DFT results

zinc-blende aluminum phosphide, +3% (111) biaxial strain / r2SCAN / energy relative to the unstrained cell: 22.17 meV/atom / mean in-plane stress, positive in tension: 5.518 GPa